{"formula": "the aqueous cleavage of the Si-O bond of Si(OH)3-OSi(OH)3 (a cluster model of SiO2) by HF", "case": "4 further explicit waters, etchant at 1 mol/L, associative path", "xc": "LC-ωPBE-D3(BJ)/SMD//B3LYP-D4", "remark": "this method missed its lab check", "largest free energy barrier at 25 °C measured from the reactants or any preceding minimum [kJ/mol]": 60.0, "log10 of the pseudo-first-order Eyring rate constant per bond in s⁻¹ at 25 °C and 1 mol/L etchant": 2.3}
{"formula": "beta-gallium(III) oxide", "sg": "C2/m, monoclinic", "case": "Ca_Ga-Li_Ga associate, charge -2, spin 1/2, on the Ga site with 4 O at a mean 1.84 Å and the Ga site with 6 O at a mean 2.00 Å, about C1 symmetry, nucleus: Ga with 6 O at 1.93 to 2.03 Å, 1.93 Å from the atom with the most spin", "xc": "DD-PBE0 on HSE06 geometries", "e²qQ/h for ⁶⁹Ga [MHz]": 9.70, "spin density integrated over the atom's Voronoi cell [electrons]": -0.006}
{"formula": "first intermediate in the aqueous oxidation of the Si-H bond of SiH2(NH2)-H (a cluster model of hydrogen-rich nitride or polysilazane) by HO2⁻", "case": "3 further explicit waters, etchant at 1 mol/L, multistep oxidation; at this point: adduct", "xc": "ωB97M-V/SMD//B3LYP-D4", "Wiberg index of the scissile Si–H bond to the leaving group": 0.83, "IAO-derived charge of the silicon center [e]": 0.98, "IAO atomic charge on the departing H atom [e]": -0.24, "bond order (Wiberg) of the new Si–O linkage": 0.39}
{"formula": "gaseous Mo(CO)5(thf)", "case": "name: pentacarbonyl(tetrahydrofuran)molybdenum", "xc": "ωB97X-D3(BJ)", "largest C–Mo–O bond angle [degrees]": 180}
{"formula": "the first transition state in the aqueous cleavage of the Si-N bond of Si(OH)3-NHSiH3 (a cluster model of silicon nitride) by H3PO4", "case": "no further explicit waters, etchant at 1 mol/L, associative path; at this point: Si-O forms", "xc": "ωB97M-V/SMD//B3LYP-D4", "Wiberg index of the scissile Si–N bond to the leaving group": 0.56, "IAO-derived charge of the silicon center [e]": 1.91, "IAO atomic charge on the departing N atom [e]": -0.95, "Wiberg index for the partially formed Si-O bond": 0.05}
{"formula": "h-boron nitride", "case": "Be_B-N_B associate, at the measured lattice, charge 0, Cs symmetry, atom: the defect's N, with 3 N as neighbours", "xc": "HSE06", "Einstein wavenumber ν̃_E in the stiffest direction with the remaining atoms held fixed [cm-1]": 1140}
{"formula": "monoclinic hafnia", "case": "La_Hf-Cu_i associate, in its lowest form at each charge", "xc": "HSE06", "remark": "not checked against measurements", "Ω_rel for q = +1 with E_F at the valence-band maximum [Å³]": 20.4, "relaxation volume in charge state +1 with the Fermi level at the conduction band minimum [Å³]": 20.5}
{"formula": "O vacancy with added H and OH near the interface of HfO2/SiO2 on Si(001)", "case": "0.1 Å into the amorphous SiO2 from interface 1, the upper (001) face of Si against SiO2", "xc": "HSE06", "remark": "one site in one model; a lower structure may be missing; not checked against measurements", "energy of the passivation reaction with H2 and O2 molecules as atom reservoirs, Fermi level at the mid-gap of Si, exothermic < 0 [eV]": -3.28, "passivation reaction energy (negative if exothermic) from H2O (Fermi level at mid-gap of Si) [eV]": -0.66}